First-principles data

Compound, System, Method, Remark, Quadrupole coupling C_Q of ⁷¹Ga [MHz], Field-gradient asymmetry η
InGaZnO4 (amorphous), "Ga atom (bonded to 4 O; 3.52 Å from the defect) at an O vacancy holding two H (charge +2; as one H on metal and a hydroxyl; the missing O was bonded to 3 In and 1 Zn; nearest metals In at 1.8 Å, Zn at 2.0 Å, In at 2.4 Å, In at 2.6 Å and Ga at 3.5 Å)", DFT-r2SCAN, such values missed their lab check; a learned potential made the glass; includes a lasting rearrangement of the glass, -10.5, 0.73